Computed values

Sr2ZnAl3 (space group Cm) by r²SCAN => elastic constant (C46) 9.9 GPa
NaAuI2 (space group R-3m) by r2SCAN+rVV10 => mean Bader charge (Na) 0.86 e, mean Bader charge (Au) 0.03 e, mean Bader charge (I) -0.45 e
La2Ni4Ge3P (space group P-4m2) by r²SCAN => energy of formation -0.77 eV per atom
NiCuAs2 (space group P-3m1) by r²SCAN => nearest neighbours (Ni–As) 2.41 Å, nearest neighbours (Ni–Cu) 2.50 Å
K2Pd2US4 (space group C2/m) by r²SCAN => energy of formation -1.24 eV per atom
CaAuZn2Al (space group Imm2) by r²SCAN => plasma frequency 6.51 eV, rms Fermi velocity 8.36 ×10⁵ m/s, resistivity times mean free path 10.1 ×10⁻¹⁶ Ω m², lowest plasma frequency 5.96 eV, highest plasma frequency 7.07 eV, resistivity times mean free path along best axis 8.48 ×10⁻¹⁶ Ω m²
TaOBr2Cl (space group C2/m) by r2SCAN+rVV10 => mean electron mass 3.10 electron masses
Zr2As (space group Pnma) by r²SCAN => mean interband ε2 from 800 to 2500 nm 36